DFT results

[r2SCAN with semicore states] InGaZnO4 in a low-density amorphous state at 4.75 g/cm³, Ga atom (bonded to 4 O at 1.82 to 1.88 Å) (the lower in coupling of 2 such), quenched structure 7, no defects (remark: such values missed their lab check; a learned potential made the glass): ⁷¹Ga C_Q = -11.3 MHz
[LAK on r2SCAN geometries] Ga2O3 (amorphous), Ga atom (bonded to 5 O; 3.88 Å from the defect) at interstitial H (charge +1; as a hydroxyl; nearest metals Ga at 2.4 Å, Ga at 2.5 Å, Ga at 2.5 Å, Ga at 2.7 Å and Ga at 2.8 Å) (remark: such values missed their lab check; a learned potential made the glass): ⁷¹Ga C_Q = -19.2 MHz